* clean RuAl(110), intact adsorbed CoCp(CO)2, surface coverage 1.00 nm⁻²: r2SCAN on r2SCAN+rVV10 geometries work function of the adsorbate-covered surface 4.23 eV
* zinc-blende Ge0.5Si0.5 (F-43m, cubic), Pb replacing Ge, ordered host, 1×10²⁰ defects per cm³ in charge state 0: HSE06 (partly with r2SCAN force constants) + T-matrix and Boltzmann transport (remark: the same calculation in r2SCAN missed its lab check; the real, disordered material conducts heat much less well) mean phonon-defect scattering rate τ⁻¹ at 0.5 THz from the force-constant perturbation V_K alone 0.0014 ns⁻¹, mean phonon-defect scattering rate τ⁻¹ at 1 THz from the force-constant perturbation V_K alone 0.023 ns⁻¹, mean phonon-defect scattering rate τ⁻¹ at 1.5 THz from the force-constant perturbation V_K alone 0.14 ns⁻¹, mean phonon-defect scattering rate τ⁻¹ at 2 THz from the force-constant perturbation V_K alone 0.87 ns⁻¹, mean phonon-defect scattering rate τ⁻¹ at 3 THz from the force-constant perturbation V_K alone 38 ns⁻¹, mean phonon-defect scattering rate τ⁻¹ at 4 THz from the force-constant perturbation V_K alone 21 ns⁻¹
* silicon (001)-2x1 passivated with chlorine except at the sites involved, reaction Si3H8(g) → Si2H5* + SiH3* (dissociative adsorption) at the two atoms of one dimer (bare Si and bare Si), A_cell = 2.36 nm²: transition-state theory on HSE06-D3(BJ)//r2SCAN+rVV10 (remark: r2SCAN+rVV10 missed its lab check on barriers) log10 of the gas-surface reaction rate per available site (s⁻¹) at a reactant partial pressure of 1 Torr and 400 °C 3.6, log10 of the gas-surface reaction rate per available site (s⁻¹) at a reactant partial pressure of 1 Torr and 600 °C 2.8, log10 of the gas-surface reaction rate per available site (s⁻¹) at a reactant partial pressure of 1 Torr and 800 °C 2.3, log10 of the gas-surface reaction rate per available site (s⁻¹) at a reactant partial pressure of 1 Torr and 1000 °C 2.0, log10 of the rate constant (s⁻¹) for reaction from the adsorbed state at 400 °C 9.1, log10 of the rate constant (s⁻¹) for reaction from the adsorbed state at 600 °C 9.7
* 4H-silicon carbide (P6_3mc, hexagonal), Ag replacing Si, at the h site of Si, total magnetic moment 2 μ_B for q = +1 and 3 μ_B for q = 0: DD-r2SCAN + one-dimensional multiphonon theory with HSE06 coupling (remark: such values missed their lab check badly, and real capture can be far faster) direct multiphonon hole capture cross-section at 300 K, charge state 0 3.6e-15 cm²
* ZrF4 adsorbed on Si-terminated ZrSi2(021) (axes c < a < b): detailed balance with unit sticking on r2SCAN+rVV10//rev-vdW-DF2 (remark: the same calculation in rev-vdW-DF2 missed its lab check on binding energies) base-10 logarithm of the desorption rate constant in s⁻¹ at 200 °C 2.1, base-10 logarithm of the desorption rate constant in s⁻¹ at 300 °C 4.7, base-10 logarithm of the desorption rate constant in s⁻¹ at 400 °C 6.5
* amorphous phase of In-Ga-Zn-O with 1:3:6 cation stoichiometry, nearest metal to an H on metal at interstitial H (charge -1): LAK on r2SCAN geometries (remark: such values missed their lab check; a learned potential made the glass; some sites include a lasting rearrangement of the glass; most sites probably have a lower form) ⁷¹Ga QCC magnitude (C_Q), max. of 7 sites where the metal is Ga 23.5 MHz, 1σ spread in the absolute ⁷¹Ga quadrupole coupling constant C_Q across 7 sites where the atom is Ga 3.8 MHz
* baddeleyite-type hafnium dioxide, Cu replacing Hf, μ_tot(q = -1) = 2 μB, μ_tot(q = -2) = 1 μB, q = -1 in a metastable atomic configuration: DFT-r2SCAN (remark: one vibration describes it poorly; the host also self-traps holes; from an extrapolated curve; such barriers missed their lab check, and real ones can be far lower) classical hole capture barrier at charge -2 from the configuration coordinate diagram 0.00 eV, non-radiative hole-capture barrier by Marcus theory, starting from charge state -2 0.00 eV
* RhH(PF3)4* → Rh(PF3)4* + H* on Al/Rh-terminated RhAl(110): rev-vdW-DF2 (remark: further bonds break past the saddle) Rh-H bond length in the transition state (breaking bond) 2.16 Å, TS imaginary mode frequency with a frozen slab (absolute value) 502 cm-1, net Bader charge of the adsorbate at the transition state -0.44 e, E_ZPE(TS) − E_ZPE(IS) -0.10 eV
* a-InGaZnO4 model prepared by cooling at 3 K/ps, O atom (bonded to 2 In and 1 Ga; 3.93 Å from the defect) at interstitial H (charge +1; as a hydroxyl; nearest metals Ga at 2.4 Å, In at 2.6 Å, Zn at 2.7 Å, Zn at 2.7 Å and Ga at 2.9 Å): DFT-r2SCAN (remark: such values missed their lab check; a learned potential made the glass) electric quadrupole coupling constant C_Q of the O-17 nucleus 5.28 MHz, asymmetry η_Q of the quadrupole coupling tensor 0.88
* amorphous phase of In-Ga-Zn-O with 3:1:2 cation stoichiometry, O atom (bonded to 2 In and 1 Ga; 2.50 Å from the defect) at an O vacancy (charge +2; the missing O was bonded to 2 In, 1 Ga and 1 Zn; nearest metals In at 2.1 Å, In at 2.3 Å, Ga at 2.4 Å, Zn at 2.9 Å and Ga at 3.3 Å): LAK on r2SCAN geometries (remark: such values missed their lab check; a learned potential made the glass; includes a lasting rearrangement of the glass) electric quadrupole coupling constant C_Q of the O-17 nucleus 4.71 MHz
* wurtzite GaN (P63mc), Fe on Ga's site next to interstitial H, charge +1, spin 5/2, about C3v symmetry, nucleus: Ga with 4 N at 1.94 to 1.95 Å, 3.32 Å from the atom with the most spin, mean of 6 alike: r2SCAN on HSE06 geometries (remark: the isotropic part lacks core polarization; in a test radical the isotropic part was over 25% off the all-electron value) A_iso(⁶⁹Ga) 10.1 MHz, dipolar hyperfine coupling T(⁶⁹Ga) (A∥ = A_iso + 2T) 1.38 MHz
* amorphous Si3N4 with 4.3 NH2 and 4.3 NH per nm², bis(tert-butylimido)bis(dimethylamido)molybdenum adsorbed on a full inhibitor layer of acetylacetone (enol) (bound by Hacac + NH2* → C5H7O2* + NH3; 3.4 per nm²), 1.16 nm² cell: transition-state theory on ωB97M-V//r2SCAN+rVV10 (remark: not checked against measurements; crowded by its periodic images; one patch of a glass that a learned potential made; the slab has a lower form; with estimated vibrations) Arrhenius E_a for molecular desorption at 250 °C 0.86 eV, 150 °C rate constant for desorption as the intact molecule, as log10(k/s⁻¹) 9.4, 250 °C rate constant for desorption as the intact molecule, as log10(k/s⁻¹) 11.4, 350 °C rate constant for desorption as the intact molecule, as log10(k/s⁻¹) 12.7
* clean Si(001)-2×1, reaction AsH3(g) → AsH2* + H* (dissociative adsorption; AsH2 goes to the Si atom and H to the P atom) at the two atoms of one dimer (bare Si and bare P), 2.36 nm² cell: transition-state theory on RPBE//r2SCAN+rVV10 (remark: r2SCAN+rVV10 missed its lab check on barriers) log10 of the rate in s⁻¹ per unoccupied site for gas-phase reactant at 1 Torr crossing the barrier at 400 °C -1.1, log10 of the rate in s⁻¹ per unoccupied site for gas-phase reactant at 1 Torr crossing the barrier at 600 °C -0.2, log10 of the rate in s⁻¹ per unoccupied site for gas-phase reactant at 1 Torr crossing the barrier at 800 °C 0.5, log10 of the rate in s⁻¹ per unoccupied site for gas-phase reactant at 1 Torr crossing the barrier at 1000 °C 1.0
* dissociative ionization of gaseous SiF2BrI into SiF2Br + I⁺ + 2 e⁻ by electron impact: CCSD(T)//ωB97X-D3(BJ) (remark: not checked against measurements) thermodynamic threshold energy at 0 K 13.48 eV
* amorphous In-Ga-Zn oxide (In:Ga:Zn = 1:2:1), O atom (bonded to 2 In and 2 Zn; 3.59 Å from the defect) at interstitial H (charge -1; as H on metal; nearest metals Zn at 1.8 Å, In at 1.9 Å, Zn at 2.8 Å, Ga at 3.0 Å and Zn at 3.2 Å): DFT-r2SCAN (remark: such values missed their lab check; a learned potential made the glass; usually not the lowest form at this charge; includes a lasting rearrangement of the glass) electric quadrupole coupling constant C_Q of the O-17 nucleus -1.70 MHz, asymmetry η_Q of the quadrupole coupling tensor 0.70
* reaction TiBr4* + Si* → TiBr3* + SiBr* on Si-terminated C54-TiSi2(111): RPBE//rev-vdW-DF2 (remark: this method puts whole depositions too far uphill; the surface itself rearranges) ΔE of reaction with adsorbates at infinite separation -0.18 eV
* CH3CCH on Ru/Si-terminated RuSi(110) (CsCl prototype): RPBE//rev-vdW-DF2 (remark: the same calculation in rev-vdW-DF2 missed its lab check on binding energies) harmonic free energy of adsorption at 10 Pa and 200 °C 0.49 eV, harmonic free energy of adsorption at 10 Pa and 300 °C 0.76 eV, harmonic free energy of adsorption at 10 Pa and 400 °C 1.03 eV
* amorphous In-Zn oxide (In:Zn = 1:1), O atom (neighbours In at 2.15 Å (which has 5 O), In at 2.25 Å (6 O), In at 2.30 Å (5 O), In at 2.44 Å (6 O); 2.31 Å from the defect) at interstitial H (charge -1; as H on metal; nearest metals In at 1.7 Å, In at 1.9 Å, In at 2.7 Å, In at 2.8 Å and In at 3.4 Å): r2SCAN ΔSCF (remark: not checked against measurements; a learned potential made the glass; usually not the lowest form at this charge; without the cell's charged background, about 0.2 eV higher per unit of positive charge) XPS chemical shift ΔE_b of the O 1s level relative to its mean in the defect-free film -0.19 eV
* Ce-doped t-ZrO2 (P42/nmc, 6.25% Ce on cation sites), polar-phase (001) in-plane lattice, ε_∥ = +1%, this phase in its lowest-energy epitaxial orientation, single quasirandom Zr30Ce2O64 supercell: DFT (LDA) (remark: not checked against measurements) ⟨ε_∞⟩ 5.69
* transition state of the gas-phase reaction MoOCl4 + Si(NH2)(OSiH3)3 → Mo(OSi(OSiH3)3)(NH2)Cl4, singlet path; second reactant: a molecular model of an amino group on oxide; surface modeled: silicon oxynitride: ωB97X-V magnitude of the imaginary wavenumber 244 cm-1, Σq_Hirshfeld (atoms of reactant 1) -0.04 e
* gas-phase dissociative ionization e⁻ + SnH(OMe) → Sn(OMe)⁺ + H + 2 e⁻: ωB97M-V//ωB97X-D3(BJ) (remark: not checked against measurements) thermodynamic threshold energy at 0 K 9.09 eV
* the gas-phase dissociation GeF2I2 → GeF2I + I: B2GP-PLYP-D3(BJ)//ωB97X-D3(BJ) (remark: not checked against measurements) ΔE_diss(0 K) 2.56 eV
* ZnEt2 adsorbed on θ-TaN(0001), with a full layer of NH in the places of the next N, coverage 1.12 per nm², intact: r2SCAN+rVV10 (remark: an idealized termination) slab deformation energy 0.01 eV, E(adsorbate in adsorbed geometry) − E(relaxed free adsorbate) 0.01 eV, ΔE_int of the deformed adsorbate and slab -0.64 eV, non-local van der Waals contribution to the adsorption energy -0.44 eV
* amorphous Al2O3 surface with an OH density of 7.2 nm⁻², reaction O-H* + Mo(NtBu)2(NMe2)2 → O-Mo(NtBu)2(NMe2)* + HNMe2 (Mo(NtBu)2(NMe2)2 = bis(tert-butylimido)bis(dimethylamido)molybdenum) at a full inhibitor layer of (dimethylamino)trimethylsilane (bound by SiMe3(NMe2) + H* → SiC3H9* + C2H7N; 2.7 per nm²), lateral cell area 1.11 nm², under 10 Pa of gas: transition-state theory on HSE06-D3(BJ)//r2SCAN+rVV10 (remark: not checked against measurements; crowded by its periodic images; one patch of a glass that a learned potential made; the slab has a lower form; with estimated vibrations) log10(r_net / s⁻¹) per site at 150 °C, competing reactions neglected -31.8, log10(r_net / s⁻¹) per site at 250 °C, competing reactions neglected -26.9, log10(r_net / s⁻¹) per site at 350 °C, competing reactions neglected -23.4
* H interstitial in amorphous Ga-Zn-O (Ga:Zn = 2:1), sample #2 (168 atoms), Fermi level at the CBM, relative to ½H2: DD-PBE0 (remark: a learned potential made the glass; not checked against measurements) site-minimum formation energy, charge +1 0.03 eV, defect formation energy at the lowest-energy site (q = -1, only the hydride counted for q = -1) -0.31 eV
* gaseous Fe(C5H5)2, from the crystal with space group P21/c, 2 formula units per primitive cell: rev-vdW-DF2 dipole moment 0.00 D, lowest harmonic vibrational wavenumber 47 cm-1, mean Fe–C bond distance 2.033 Å
* Li2La2Ge3 (Cmcm), r2SCAN structure, axes a < c < b: DFT-HSE06 ballistic-limit conductance per cross-sectional area, current crossing the (111) plane 0.110 ×10¹⁵ S/m²
* the gas-phase dissociation HfF2(OH)⁻ → HfF2⁻ + OH: ωB97M-V//ωB97X-D3(BJ) (remark: not checked against measurements) dissociation energy D_0 5.58 eV
* rutile TiO2 supercell (8 formula units) with 1 Ga and 1 V substituting for Ti atoms, most stable configuration found, cell and ions fully relaxed, P1 symmetry, ideal rutile axes (a ≤ b): r2SCAN+rVV10 (remark: not checked against measurements; undoped rutile TiO2 comes out much too soft; includes local shifts around the defects) mean polar displacement Δ_Ti along a 0.024 Å, mean polar displacement Δ_Ti along b 0.014 Å, mean polar off-centring of titanium along the c axis 0.030 Å
* one Sr atom on free-standing graphene with a divacancy whose 4 rim atoms are replaced by O, at the transition state for passing through: r2SCAN+rVV10 (remark: the highest hop lies on one face, not in the crossing) normal distance to the central plane of the 2D layer 1.43 Å, Bader effective charge of Sr, positive for electron loss 1.65 e, minimum Sr–O separation 2.25 Å, minimum Sr–C separation 2.76 Å, energy penalty for distorting the sheet 2.07 eV
* amorphous phase of In-Ga-Zn-O with 10:1:1 cation stoichiometry, O atom (bonded to 3 In; 3.00 Å from the defect) at an O vacancy (charge 0; the missing O was bonded to 3 In; nearest metals In at 1.8 Å, In at 2.3 Å, In at 2.3 Å, In at 3.1 Å and In at 3.6 Å): DFT-r2SCAN (remark: not checked against measurements; a learned potential made the glass; it may ionize in a larger cell; with the core hole its sign may differ) initial-state ΔBE(O 1s) vs. the O mean in the defect-free film -0.08 eV, initial-state O 1s core-level shift (CLS) from the same atom's binding energy in the pristine structure 0.14 eV
* PdIn (Pm-3m): DFT-PBEsol (remark: not checked against measurements) ballistic-limit conductance per cross-sectional area, current crossing the (001) plane 0.854 ×10¹⁵ S/m², ballistic-limit conductance per cross-sectional area, current crossing the (110) plane 0.837 ×10¹⁵ S/m², ballistic-limit conductance per cross-sectional area, current crossing the (111) plane 0.864 ×10¹⁵ S/m², mean ballistic G/A, averaged over all planes 0.847 ×10¹⁵ S/m²